- amorphous InGaZnO4, In atom (neighbours O at 2.10, 2.17, 2.21, 2.30 and 2.57 Å; nearest metal Zn at 3.05 Å; 1.95 Å from the defect) with the most spin in its sphere at an O vacancy holding one H (charge 0; as H on metal; the missing O was bonded to 2 In and 1 Zn; nearest metals In at 2.0 Å, In at 2.0 Å, Zn at 2.2 Å, Ga at 2.9 Å and Ga at 3.0 Å): r2SCAN (remark: a learned potential made the glass; it may ionize in a larger cell; this form is never the stable one in HSE06) l = 0 component of the spin population in the atom's PAW augmentation sphere 0.082 electrons, spin-up minus spin-down p occupancy of the atom's PAW sphere 0.054 electrons, d contribution to the atomic spin moment inside the PAW sphere 0.010 electrons
- amorphous Ga-Zn-O with Ga:Zn = 2:1, Ga atom (neighbours O at 1.85, 1.91, 1.96 and 2.14 Å; nearest metal Ga at 2.79 Å; 1.73 Å from the defect) with the most spin in its sphere at an O vacancy (charge +1; the missing O was bonded to 2 Ga and 1 Zn; nearest metals Ga at 1.7 Å, Zn at 2.3 Å, Ga at 3.1 Å, Ga at 3.3 Å and Ga at 3.4 Å): LAK on r2SCAN geometries (remark: a learned potential made the glass; it may ionize in a larger cell; this form is never the stable one in HSE06) l = 0 component of the spin population in the atom's PAW augmentation sphere 0.148 electrons, spin-up minus spin-down p occupancy of the atom's PAW sphere 0.094 electrons, d contribution to the atomic spin moment inside the PAW sphere 0.005 electrons